Computed values

With HSE06, we obtain for monoclinic K₂Li₂PuO₄ (C2/m) a theoretical bandgap of 3.44 eV.
Calculations on rhombohedral TlBr₃ (thallium(III) bromide) (R3̄) with HSE06 yield a theoretical bandgap of 2.44 eV.
Calculations on monoclinic K₂LaCeTe₄ (P2/m) with r2SCAN+rVV10 yield a number of 4f electrons per cerium atom in filled states of 1.2, a normalized first moment of the occupied Ce 4f projected density of states about the VBM of -0.16 eV, a number of 5s electrons per tellurium atom in filled states of 1.7, a normalized first moment of the occupied Te 5s projected density of states about the VBM of -10.39 eV, a number of 5p electrons per tellurium atom in filled states of 4.8 and a normalized first moment of the occupied Te 5p projected density of states about the VBM of -1.99 eV.
Calculations on Ba3In2SnBi6 (P-3m1) with r2SCAN+rVV10 yield a shortest Sn–Bi distance of 3.12 Å, a shortest In–Bi distance of 3.26 Å and a shortest Ba–Bi distance of 3.57 Å.
Calculations on orthorhombic TbNiSn (Pnma) with r2SCAN yield an ωp of 3.41 eV, a r.m.s. Fermi speed of 3.98 ×10⁵ m/s, a ρ0λ product of 17.9 ×10⁻¹⁶ Ω m², a smallest principal plasma frequency of 2.96 eV, a plasma frequency along the direction where it is highest of 4.12 eV and a product of resistivity and electron mean free path along the most favourable axis of 11.8 ×10⁻¹⁶ Ω m².
Calculations on trigonal Pd₂GaAl₂ (P3̄m1) with r2SCAN yield an electric field gradient (EFG) Vzz at palladium nuclei of -1.69 ×10²¹ V/m², a quadrupole asymmetry parameter for palladium of 0.00, a Pd quadrupolar coupling constant CQ (absolute value) of 26.9 MHz, a frequency of the uppermost Pd NQR line of 8.08 MHz, an electric field gradient (EFG) Vzz at gallium nuclei of 12.0 ×10²¹ V/m² and a quadrupole asymmetry parameter for gallium of 0.00.
Calculations on Cs3La2CeTe6 (C2/m) with r2SCAN+rVV10 yield a Ce-projected spin moment magnitude from a calculation with spin-orbit coupling of 1.03 μ_B and a net spin magnetisation including spin-orbit coupling of 0.99 μB per formula unit.
Calculations on rhombohedral ThReI (R3̄m) with r2SCAN+rVV10 yield an imaginary dielectric function ε2 (interband only) at 0.5 eV of 7.7, an imaginary dielectric function ε2 (interband only) at 0.75 eV of 15, an imaginary dielectric function ε2 (interband only) at 1 eV of 13, an imaginary dielectric function ε2 (interband only) at 1.25 eV of 6.7, an imaginary dielectric function ε2 (interband only) at 1.5 eV of 5.7 and an imaginary dielectric function ε2 (interband only) at 2 eV of 9.8.
Calculations on orthorhombic Pd₆Au₅Al (Immm) with r2SCAN yield an avg. Im ε_inter for λ from 800 to 2500 nm of 29.
With r2SCAN, we obtain for orthorhombic NbCoPd (Cmcm) a maximum integrated spin magnetization within an atomic sphere of 1.43 μ_B.
With r2SCAN, we obtain for tetragonal MoPd₁₂Au₃ (P4/mmm) a density of electronic states at εF of 0.89 per eV per atom.
With r2SCAN+U, we obtain for monoclinic Mg₅FeO₆ (C2/m) a normalized volume derivative of the magnetic moment, (V/M)(dM/dV) of 0.00 and a K of 169 GPa.
Calculations on C32H28Cl4CuN6O2 (P-1) with r2SCAN+rVV10 yield a site-resolved magnetic moment (Cu) of 0.60 μ_B.
Calculations on monoclinic Sr₂NbVO₆ (C2/m) with HSE06 yield a maximum absolute site-projected moment within V spheres of 1.47 μ_B.
Calculations on Sb2O5 (C2/c) with r2SCAN yield a formation energy per atom of -1.42 eV/atom. Experiment gives it a formation enthalpy of -980.7 kJ/mol (298 K).
Calculations on the 193Ir Mössbauer parameters of tetragonal La₂Co₃IrP₄ (P4̄m2) with r2SCAN yield an Ir isomer shift relative to Ir metal of -0.33 mm/s.
Calculations on orthorhombic Ca₅Al₂Si₂N₈ (Pbcn) with r2SCAN yield a shortest Si–N distance of 1.70 Å, a shortest Al–N distance of 1.84 Å and a shortest Ca–N distance of 2.37 Å.
With r2SCAN, we obtain for orthorhombic MgAlON (Pca2₁) an electron effective mass along b of 0.33 m0, an electron effective mass along [100] of 0.35 m0 and a me* along c of 0.35 m0.
With r2SCAN, we obtain for monoclinic IrCu₃Zn (P2₁/m) a bare Drude plasma energy of 4.53 eV, a minimum unscreened plasma energy over polarizations of 4.32 eV, a lowest plasmon frequency of 13.66 eV, a plasmonic figure of merit −ε′/ε″ at 633 nm of 0.22, a solar absorptance of an opaque sample of 36 % and a visible light transmittance of a 10 nm film of 22 %.
Calculations on hexagonal LaAu₂In (P6₃/mmc) with r2SCAN yield a shortest Au–In distance of 2.93 Å and a shortest La–Au distance of 3.17 Å.
Calculations on ZnNiScO4 (C2/c) with r2SCAN+U yield a maximum integrated spin magnetization within an atomic sphere of 1.04 μ_B, an average spin splitting in the highest 1 eV of occupied states of 0.033 eV, an average spin splitting in the lowest 1 eV of unoccupied states of 0.044 eV and an energy difference E_non-AM − EAM between the most stable non-altermagnetic and altermagnetic orders of 0.3 meV per magnetic atom.
Calculations on tetragonal Ba₂Au₃AlGe₄ (P4̄m2) with r2SCAN yield an imaginary dielectric function ε2 (interband only) at 3 eV of 14 and an imaginary dielectric function ε2 (interband only) at 5 eV of 6.4.
Calculations on orthorhombic C₂H₅N₂Cl (Cmc2₁) with r2SCAN+rVV10 shifted to the HSE06 gap yield a refractive index along the a axis at 589 nm of 1.60, a refractive index n along [010] at λ = 589 nm of 1.79 and a refractive index along the c axis at 589 nm of 1.57.
Calculations on monoclinic Ba₂ZnSnN (P2₁/m) with r2SCAN+rVV10 yield a net spin magnetisation including spin-orbit coupling of 0.12 μB per formula unit.